Simulation summary

Mg on Ga's site in wurtzite GaN (P63mc) (charge 0, spin 1/2, about C1 symmetry, nucleus: Ga with 4 N at 1.91 to 1.96 Å, 3.8 Å from the atom with the most spin, mean of 2 alike) was studied in DD-PBE0 on HSE06 geometries (remark: may not be the lowest state of this charge; the cell is far too small for this state; the isotropic part lacks core polarization), where its A$_{iso}$(⁶⁹Ga) equals -21.7 MHz and its ⁶⁹Ga anisotropic hyperfine parameter b (A∥ = a + 2b) equals 1.14 MHz.